formula & system & functional & remark & ¹¹⁵In C_Q [MHz] & electric field gradient asymmetry parameter \\
\hline
InGaZnO$_4$ with an amorphous structure & In atom (with a share of the trapped electrons; neighbours O at 2.06, 2.31, 2.31 and 2.38 Å; nearest metal Zn at 2.86 Å; 1.63 Å from the defect) at an O vacancy (charge 0; the missing O was bonded to 3 In and 1 Zn; nearest metals Zn at 1.6 Å, In at 1.6 Å, In at 2.3 Å, In at 2.5 Å and Ga at 3.6 Å) & r²SCAN & such values missed their lab check, which had only other elements; a learned potential made the glass & -327 & 0.54 \\